First-principles data

formula & space group & system & method & result \\
\hline
Zr$_{2}$Ta$_{3}$ & R$\bar{3}$m & - & SevenNet-0 (machine-learned potential) & heat of formation 0.12 eV per atom \\
gallium bismide & P4/nmm & (1 0 0) facet, 9.3 Å thick film & MS2 & E$_{vac}$ − E$_{F}$ 4.12 eV \\
BeGeAs$_{2}$ & R3m & Ge-site Ga (GaGe), 1 of 7 replaced & PBEsol & substitution energy -0.28 eV \\
PtHg$_{2}$GaPb$_{2}$ & R$\bar{3}$m & neutral Pb vacancy (VPb), calculated in a cell of 24 atoms & LDA & electronic DOS in a window of about ±0.4 eV centered on the Fermi energy 0.420 states/eV per atom \\